Calculated properties

[a fit to the RPA's screening (on r²SCAN's bands)] Sr₆N₃I₂Br [P-3m1]: inverse screening length = 1.24 Å⁻¹
[r²SCAN] CrMn₅O₈ [C2/m] (remark: without scattering by spins): a-axis lattice thermal conductivity at 300 K (r2SCAN, phonon BTE) = 12.12 W/(m K), b-axis lattice thermal conductivity at 300 K from the Boltzmann transport equation with r2SCAN = 12.28 W/(m K), r2SCAN BTE lattice thermal conductivity along c at 300 K = 12.83 W/(m K), lattice contribution to the thermal conductivity at 300 K (directional average, single isotope per element, r2SCAN + BTE) = 11.99 W/(m K), phonon thermal conductivity κ_ph in the direction where it is highest, from the Boltzmann equation with r2SCAN at 300 K = 13.11 W/(m K)